We ran r²SCAN on an interstitial Mg atom in normal-density a-SiO2 generated by bond switching (q = +1, midgap Fermi level, mean over the most stable site in each supercell) (remark: not checked against measurements; the glass is a bond-switching model) and found that its solution energy (against bulk Mg) is 0.63 eV and its solution energy (against a free Mg atom) is -1.08 eV.

When F trapped at a vacancy of Al in Al3Sc (Pm-3m) (F next to 1 Al and 2 Sc, including the vacancy's formation, F taken from F2 gas, removed Al referred to the pure element) is calculated with RPBE on rescaled r2SCAN geometries (remark: not checked against measurements), the solution energy (without zero-point energy) is -1.42 eV and the solution energy (with zero-point energy from r2SCAN) is -1.40 eV.

We ran r2SCAN+rVV10 on one Kr atom in amorphous SiOCN with 11% H (modelled as Si40O40N18C10H14) (at one cell's lowest site, centred 2.99 Å from the nearest atom of the undisturbed glass, closest contact Kr to H 3.00 Å) (remark: not checked against measurements; the glass is a bond-switching model) and found that its solution energy (from the free gas, negative if bound) is -0.32 eV and its zero-point correction to the solution energy is 0.01 eV.

When an interstitial Li solute atom in hydrogenated amorphous silicon carbonitride SiCN:H (21% H) (q = 0, average of the lowest-energy sites of the cells) is calculated with r2SCAN+rVV10 on r2SCAN geometries (remark: not checked against measurements; the glass is a bond-switching model; the guest binds to a flaw of the glass in some cells; the glass settled further in some cells; charge or spin leaves the guest in some cells), the solution energy (against bulk Li) is -1.27 eV and the solution energy (against a free Li atom) is -2.89 eV.